crystal & space group & functional & V/N [Å³ per atom] \\
\hline
Zn2Cd2S2TeSe & P4/mmm & HSE & 21 \\